Simulation summary

We ran r2SCAN on triclinic Rh2CuAgAl8 (space group #2) (remark: doubtful) and found that its density of states within about 0.4 eV of the Fermi energy is 0.254 states/eV per atom. When delta-Al3Ni2 is calculated with PBEsol, the density of states within about 0.4 eV of the Fermi energy is 0.298 states/eV per atom.